Tl₃GeF₇ (Cm) by HSE06 -> theoretical smallest valence-to-conduction band separation at the same k-point 4.76 eV, theoretical energy gap including spin-orbit interaction 4.10 eV, theoretical E_g^dir (with SOC) 4.62 eV
CeBaCs₂O₄ (P2/m) by HSE06 -> theoretical smallest valence-to-conduction band separation at the same k-point 3.71 eV, theoretical energy gap including spin-orbit interaction 3.53 eV, theoretical E_g^dir (with SOC) 3.64 eV
VCdBiO₅ (Pna2₁) by HSE06 -> theoretical smallest valence-to-conduction band separation at the same k-point 3.93 eV, theoretical energy gap including spin-orbit interaction 3.73 eV, theoretical E_g^dir (with SOC) 3.73 eV
Ca3GaP3 (Cmce) by HSE06 -> theoretical smallest valence-to-conduction band separation at the same k-point 1.33 eV, theoretical energy gap including spin-orbit interaction 1.32 eV
RbPuCl5 (C2/c) by HSE06 -> theoretical smallest valence-to-conduction band separation at the same k-point 2.49 eV
SrAl2S4 (Fddd) by HSE06 -> theoretical smallest valence-to-conduction band separation at the same k-point 4.85 eV, theoretical energy gap including spin-orbit interaction 4.81 eV
CrF₃ (chromium trifluoride) (Pnma) by HSE06 -> theoretical smallest valence-to-conduction band separation at the same k-point 5.21 eV
AcCeK₂Te₄ (P2/m) by HSE06 -> theoretical smallest valence-to-conduction band separation at the same k-point 2.36 eV
Ba₂NiO₆H₆ (P2₁/c) by HSE06 -> theoretical smallest valence-to-conduction band separation at the same k-point 5.25 eV
PdHg₂Rb₂I₄ (I4/mmm) by HSE06 -> theoretical smallest valence-to-conduction band separation at the same k-point 0.57 eV, theoretical energy gap including spin-orbit interaction 0.33 eV, theoretical E_g^dir (with SOC) 0.59 eV
FeBaH₂P₃O₁₁ (P1) by HSE06 -> theoretical smallest valence-to-conduction band separation at the same k-point 3.96 eV
CrPO₄ (chromium(III) phosphate) (Pnma) by HSE06 -> theoretical smallest valence-to-conduction band separation at the same k-point 4.06 eV
CaKRb₂F₅ (P4/mmm) by r2SCAN -> theoretical smallest valence-to-conduction band separation at the same k-point 6.14 eV
PdLi₂K₃F₉ (P3̄m1) by HSE06 -> theoretical smallest valence-to-conduction band separation at the same k-point 3.52 eV, theoretical energy gap including spin-orbit interaction 3.44 eV
KBeSbSe3 (P21/m) by HSE06 -> theoretical smallest valence-to-conduction band separation at the same k-point 2.24 eV, theoretical energy gap including spin-orbit interaction 1.97 eV, theoretical E_g^dir (with SOC) 2.09 eV
Ti₂Cd₂BaO₇ (Imm2) by HSE06 -> theoretical smallest valence-to-conduction band separation at the same k-point 4.10 eV, theoretical energy gap including spin-orbit interaction 3.28 eV
Ca3PN (Pm-3m) by HSE06 -> theoretical smallest valence-to-conduction band separation at the same k-point 1.63 eV, theoretical energy gap including spin-orbit interaction 1.62 eV
LiCrP₂O₇ (lithium chromium pyrophosphate) (P2₁) by HSE06 -> theoretical smallest valence-to-conduction band separation at the same k-point 4.80 eV
U₇K₂O₂₂ (Pbam) by HSE06 -> theoretical smallest valence-to-conduction band separation at the same k-point 3.47 eV, theoretical energy gap including spin-orbit interaction 2.98 eV, theoretical E_g^dir (with SOC) 3.00 eV
C10H4Cl2N4S4 (P21/c) by HSE06 -> theoretical smallest valence-to-conduction band separation at the same k-point 2.10 eV, theoretical energy gap including spin-orbit interaction 2.02 eV
C₃₈H₃₈O₂ (P1̄) by r2SCAN+rVV10 -> theoretical smallest valence-to-conduction band separation at the same k-point 1.49 eV
WPbO₄I (C2/m) by HSE06 -> theoretical smallest valence-to-conduction band separation at the same k-point 2.28 eV, theoretical energy gap including spin-orbit interaction 1.93 eV, theoretical E_g^dir (with SOC) 2.07 eV
TcPdBr₆ (C2/m) by HSE06 -> theoretical smallest valence-to-conduction band separation at the same k-point 1.77 eV
Al₂BaSe₄ (Cccm) by HSE06 -> theoretical smallest valence-to-conduction band separation at the same k-point 4.13 eV, theoretical energy gap including spin-orbit interaction 3.88 eV, theoretical E_g^dir (with SOC) 4.09 eV